{"formula": "Ba2CdTeS6", "sg": "I4/m", "case": "at 1.5 GPa", "xc": "DFT (PBEsol)", "electronic DOS in a window of about ±0.2 eV centered on the Fermi energy [states/eV per atom]": 0.193}
{"formula": "L12 NbCo3", "sg": "Pm-3m", "xc": "DFT (PBE)", "electronic DOS in a window of about ±0.2 eV centered on the Fermi energy [states/eV per atom]": 0.995, "mean Fermi speed [10⁵ m/s]": 2.553, "modulus of rigidity (Hill average) [GPa]": 131.4, "modulus of elasticity (Hill average) [GPa]": 333.2, "elastic tensor component C11 [GPa]": 366.6, "elastic tensor component C12 [GPa]": 175.4}
{"formula": "Re2S3Se", "case": "sheet, on the lattice of W2S3Se", "xc": "rSCAN", "electronic DOS in a window of about ±0.2 eV centered on the Fermi energy [states/eV per atom]": 0.344}
{"formula": "TaNb3N4", "sg": "Pm", "case": "-0.5% uniaxial strain along [010]", "xc": "DFT (LDA)", "electronic DOS in a window of about ±0.2 eV centered on the Fermi energy [states/eV per atom]": 0.297}
{"formula": "Pd4SiGe3", "sg": "I4mm", "case": "-1.6% uniaxial strain along [100]", "xc": "WC", "electronic DOS in a window of about ±0.2 eV centered on the Fermi energy [states/eV per atom]": 0.269, "energy difference ΔE with respect to the unstrained lattice [meV atom⁻¹]": 2.569, "uniaxial stress σ (positive in tension) [GPa]": -3.556}
{"formula": "Hf2Au3Ga3", "sg": "Amm2", "xc": "DFT (PBEsol)", "electronic DOS in a window of about ±0.2 eV centered on the Fermi energy [states/eV per atom]": 0.508}
{"formula": "PtPdGeSi", "sg": "Pmc21", "case": "on the lattice of PtNiGeSi", "xc": "LAK", "electronic DOS in a window of about ±0.2 eV centered on the Fermi energy [states/eV per atom]": 0.228}
{"formula": "L12 Au3Ni", "sg": "Pm-3m", "xc": "DFT (LDA)", "remark": "doubtful", "electronic DOS in a window of about ±0.2 eV centered on the Fermi energy [states/eV per atom]": 0.544}
{"formula": "Bi", "sg": "C2/m", "xc": "DFT (PBE)", "electronic DOS in a window of about ±0.2 eV centered on the Fermi energy [states/eV per atom]": 0.544, "mean Fermi speed [10⁵ m/s]": 11.64}
{"formula": "CdPbSbCl", "sg": "P3m1", "xc": "RPBE", "electronic DOS in a window of about ±0.2 eV centered on the Fermi energy [states/eV per atom]": 0.336}
{"formula": "ZrSnTe4", "case": "sheet, +2.4% uniaxial strain along a shortest lattice vector, other dimensions held", "xc": "DFT (LDA)", "electronic DOS in a window of about ±0.2 eV centered on the Fermi energy [states/eV per atom]": 0.339, "energy difference ΔE with respect to the unstrained lattice [meV atom⁻¹]": 3.742, "in-plane uniaxial stress (+ tensile, − compressive) [N/m]": 1.127}
{"formula": "MgAl", "sg": "Pm-3m", "xc": "DFT (PBE)", "electronic DOS in a window of about ±0.2 eV centered on the Fermi energy [states/eV per atom]": 0.372, "energy per atom referenced to the CuPt-type structure [meV atom⁻¹]": 34.75}